* Mg2Zn3S5 (Imm2), (100) surface, 3.9 Å film: r2SCAN+D4 E_vac − E_VBM 6.60 eV
* MgGeN2 (magnesium germanium nitride) (I-42d), (110)-oriented surface, 10.0-Å-thick slab: LDA E_vac − E_VBM 5.50 eV
* CsAuSe3 (C2/c), (001)-oriented surface, 3.5-Å-thick slab: BLYP E_vac − E_VBM 4.26 eV
* Na2PdH6 (Fm-3m), (111)-oriented surface, 12.5-Å-thick slab: r2SCAN+rVV10 E_vac − E_VBM 5.92 eV
* Ag2CdGeSe3Te (Cm), (010)-oriented surface, 4.2-Å-thick slab: PBEsol E_vac − E_VBM 5.65 eV
* BiSb3Te6 (Pm), sheet, 1 layer thick: PBE0@PBE E_vac − E_VBM 5.61 eV
* Sr2SiO4 (distrontium silicate) (Fddd), (010)-oriented surface, 12.7-Å-thick slab: r2SCAN E_vac − E_VBM 5.01 eV
* AlCl3 (aluminium trichloride) (R-3), sheet, thickness of 2 layers: HSE06+D3 E_vac − E_VBM 8.90 eV
* K5AuP2 (R-3m), (11-20)-oriented surface, 13.9-Å-thick slab: r2SCAN E_vac − E_VBM 2.34 eV
* SiP2 (silicon diphosphide), sheet: PBEsol+D3 E_vac − E_VBM 5.77 eV
* AgZnGaTe3 (Cm), (010)-oriented surface, 10.8-Å-thick slab: AM05 E_vac − E_VBM 4.95 eV
* HfTi2Se6 (P-31m), sheet, thickness of 2 layers: r2SCAN+rVV10 E_vac − E_VBM 5.48 eV
* SrAg2Te2 (C2/c), (110)-oriented surface, 9.7-Å-thick slab: r2SCAN E_vac − E_VBM 4.71 eV
* SrMgSn (Pnma), (010)-oriented surface, 9.7-Å-thick slab: r2SCAN E_vac − E_VBM 3.17 eV
* CdSe (cadmium(II) selenide) (P4_2/mnm), (001)-oriented surface, 4.3-Å-thick slab: r2SCAN E_vac − E_VBM 6.24 eV [expt.: CdSe (P63mc): ionisation energy = 6.65 eV]
* Ba2HgSb2 (Cmc21), (100) surface, 4.9 Å film: HSEsol E_vac − E_VBM 3.07 eV
* K2OsBr6 (dipotassium hexabromoosmate) (C2/m), (110)-oriented surface, 17.6-Å-thick slab: mBEEF E_vac − E_VBM 5.71 eV
* Hf2PtS3Se3 (Cm), sheet, thickness of 2 layers: MS1 (remark: doubtful) E_vac − E_VBM 5.83 eV
* Na3ScBr6 (P-31c), (0001) surface, 19.4 Å film: r2SCAN E_vac − E_VBM 7.91 eV
* Cs2BaI4 (C2/m), (010) surface, 5.1 Å film: PBEsol E_vac − E_VBM 6.07 eV
* Mg2CdSe2Te (Cmc2_1), (100)-oriented surface, 6.5-Å-thick slab: r2SCAN E_vac − E_VBM 6.03 eV
* NaLiBe2P2 (P-3m1), (11-20)-oriented surface, 5.5-Å-thick slab: MS1 E_vac − E_VBM 4.74 eV
* cubic diamond (carbon), (111)-oriented surface, film thickness: 4.1 Å, termination: H: PBEsol E_vac − E_VBM 4.09 eV
* CaTa2O6 (C2/m), (010) surface, 7.6 Å film: HSE06 E_vac − E_VBM 7.53 eV